We ran DFT (r2SCAN) on Ti2Al7 [Fmmm] and found that its average volume per atom is 16 Å^3/atom.
We ran DFT (r2SCAN) on Sr2Au4AgSn3 [P-4m2, No. 115] and found that its average volume per atom is 25 Å^3/atom.